LDA on r²SCAN+rVV10 geometries run on unsupported 5-cation-layer ZrO₂ (201) slab cleaved from the antipolar Pbca phase, indexed on a 10.1 × 5.3 × 5.1 Å cell, bare (remark: not checked against measurements) finished: E(parent bulk) − E(monoclinic P21/c bulk) = 26.4 meV per cation
r²SCAN+rVV10//rev-vdW-DF2 run on reaction Co(Cp)* → Co(cyclo[CCHCHCHCH])* + H* on Si-terminated CoSi2(111) precovered with 2.0 Co(Cp) per nm², 1.49 nm² cell (remark: this method puts whole depositions too far uphill) finished: reaction energy with each species adsorbed separately = 0.28 eV
optB88-vdW on rev-vdW-DF2 geometries run on bare Cu(100) surface, ordered monolayer of the carboxylic acid C13H26O2 (R-COOH → RCOO* + ½ H2, R = dodecyl), 3.94 molecules per nm², 1 per cell (remark: not checked against measurements; noisy by about 0.05 eV) finished: work function Φ of the uncoated substrate = 4.84 eV
HSE06 on r²SCAN+rVV10 geometries run on V_N at a (101̄0) 180° domain wall in wurtzite AlN, the zigzag inversion boundary IDB*, charge +1, one defect per 93 Å² of wall, wall moving held flat (remark: not checked against measurements; uncorrected for its images' field, which can attract the wall) finished: barrier to the wall stepping through the defect in the more favorable direction = 2.657 eV, E_b (wall step through the defect, harder direction) = 2.909 eV, overall barrier to wall passage through the defect, lower-barrier direction = 3.296 eV, maximum cumulative energy rise as the domain wall passes the defect, harder direction = 3.305 eV
r²SCAN+rVV10 run on fluorinated wurtzite ZnO(101̄0) with 11.9 F/nm², ligand transfer F* + CCl4 → Cl* + CFCl3, which hands Cl to a top Zn atom (originally bonded to 4 F and 1 O), 1.34 nm² cell (remark: the surface is metastable, as it has a lower form) finished: zero-point correction to the activation barrier from the adsorbed state = -0.01 eV, zero-point vibrational energy correction to the TS energy, with separated reactants as the zero of energy = 0.00 eV, ZPE correction to the adsorption energy before reaction = 0.02 eV
ωB97M-V without VV10//ωB97X-D3(BJ) run on gaseous TaCl5(NHMe2), name: pentachloro(dimethylamine)tantalum finished: μ = 4.87 D
B2GP-PLYP-D3(BJ)//ωB97X-D3(BJ) run on the gas-phase dissociation N2O → NO + N, parent molecule: nitrous oxide (remark: not checked against measurements) finished: BDE(0 K) = 4.95 eV
r²SCAN run on Ta at the Σ9 (114)[1-10] symmetric tilt grain boundary in bcc Mo, substituting on the most compressed Mo site, one solute atom per 0.84 nm² (remark: this method missed its lab check) finished: segregation energy ΔE_seg from a bulk Mo substitutional site (negative if bound) = 0.55 eV